When Au impurity at the bcc-Mo Σ19(116)[1-10] STGB (substituted for Mo where the boundary is most open, one solute atom per 0.61 nm² of grain boundary) is calculated with r2SCAN meta-GGA (remark: this method missed its lab check), the energy change on moving the solute from a substitutional site in bulk Mo to the segregation site is -1.34 eV.